DFT results

| compound | case | theory | remark | result |
|---|---|---|---|---|
| V_O + S near the interface of a-Al<sub>2</sub>O<sub>3</sub> on a-InGa<sub>3</sub>Zn<sub>2</sub>O<sub>8</sub> | 0.7 Å from interface 1 on the amorphous Al<sub>2</sub>O<sub>3</sub> side | r2SCAN | one site in one model; one charge is only metastable; the defect moves or rebonds away from this site; includes a wider rearrangement of the stack; an unsure charge correction; its depth differs with its charge; the same calculation in HSE06 missed its lab check | (+4/+3) charge transition level above the VBM of amorphous InGa<sub>3</sub>Zn<sub>2</sub>O<sub>8</sub> 0.17 eV |
| substitutional zinc (Zn_Hf) near the interface in an amorphous HfO<sub>2</sub>-on-InGa<sub>3</sub>Zn<sub>2</sub>O<sub>8</sub> stack, both layers amorphous | at a depth of 0.1 Å in amorphous InGa<sub>3</sub>Zn<sub>2</sub>O<sub>8</sub> from interface 1, 6-fold coordinated by O | HISS | one site in one model; includes a wider rearrangement of the stack; involves a charge at which the stack's own anions bond to each other; not converged with the cell's size; its depth differs with its charge; the same calculation in HSE06 missed its lab check | (+1/-2) charge transition level above the VBM of amorphous InGa<sub>3</sub>Zn<sub>2</sub>O<sub>8</sub> 2.19 eV |